Calculations on EuV2Al20 (Fd-3m) with r2SCAN yield a V–Al nearest-neighbor distance of 2.56 Å, a NN Al–Al separation of 2.68 Å and a Eu–Al nearest-neighbor distance of 3.12 Å.
With r2SCAN shifted to the HSE06 gap, we obtain for SrBi$_{2}$Al$_{2}$O$_{7}$ (R32) a n$_{∞}$ of 1.87, an electronic dielectric constant of 3.50, a real part of the complex refractive index at 589 nm of 1.92, a Δn(λ → ∞) of 0.086, a birefringence Δn at 589 nm of 0.097 and a ν$_{d}$ of 27.
Calculations on BiInO$_{2}$ (P6$_{3}$/mmc) with r2SCAN yield an unscreened plasma frequency of 6.46 eV, an rms electron group velocity at E$_{F}$ of 14.3 ×10⁵ m/s, a ρ$_{0}$ × λ of 17.2 ×10⁻¹⁶ Ω m², a ħω_p,min of 2.74 eV, a plasma frequency along the direction where it is highest of 7.67 eV and a resistivity scaling figure of merit ρλ for the best axis of 12.5 ×10⁻¹⁶ Ω m².
With HSE06, we obtain for PbHg$_{2}$O$_{4}$ (C2/m) a computed smallest direct gap of 1.46 eV, a computed energy gap including spin-orbit interaction of 0.95 eV and a computed smallest direct gap including spin–orbit coupling (SOC) of 1.47 eV.
Calculations on ordered Hg$_{0.5}$Cd$_{0.5}$Se (R3m) with r2SCAN+rVV10 yield a Fermi-level density of states of 0.002 per eV per atom.
Calculations on C14H17N3O4S (P-1) with r2SCAN+rVV10 shifted to the HSE06 gap yield a n$_{∞}$ of 1.90, an electronic dielectric constant of 3.61, a real part of the complex refractive index at 589 nm of 2.07, a Δn(λ → ∞) of 0.633, a birefringence Δn at 589 nm of 0.953 and a lowest photon energy with direct absorption coefficient α$_{dir}$ ≥ 1 μm⁻¹ of 2.89 eV.
Calculations on MgGa$_{6}$Sn$_{2}$ (C2/m) with r2SCAN yield an average volume per atom of 20.4 Å³/atom.
Calculations on Sc$_{6}$RhAu$_{5}$ (Cmmm) with r2SCAN yield an unscreened plasma frequency of 4.64 eV, an rms electron group velocity at E$_{F}$ of 5.09 ×10⁵ m/s, a ρ$_{0}$ × λ of 12.6 ×10⁻¹⁶ Ω m², a ħω_p,min of 4.05 eV, a plasma frequency along the direction where it is highest of 5.54 eV and a resistivity scaling figure of merit ρλ for the best axis of 9.64 ×10⁻¹⁶ Ω m².
Calculations on Nb$_{2}$WSe$_{2}$S$_{4}$ (Cm) with r2SCAN+rVV10 yield an average volume per atom of 20.0 Å³/atom.
Calculations on ZrPt$_{9}$Sn$_{2}$ (P4/mmm) with r2SCAN yield a computed energy gap including spin-orbit interaction of 0.00 eV.
Calculations on RbUCl$_{4}$ (C2/c) with r2SCAN+U yield a site-resolved magnetic moment (U) of 2.62 Bohr magnetons.
Calculations on Sr3MnSi2O8 (P-3m1) with r2SCAN+U yield a number of electrons in occupied 3d states per Mn atom of 5.2, a centre of gravity of the occupied Mn 3d states with respect to the top of the valence band of -2.07 eV, a number of electrons in occupied 3p states per Si atom of 0.9, a centre of gravity of the occupied Si 3p states with respect to the top of the valence band of -4.76 eV, a number of electrons in occupied 2p states per O atom of 5.3 and a centre of gravity of the occupied O 2p states with respect to the top of the valence band of -3.32 eV.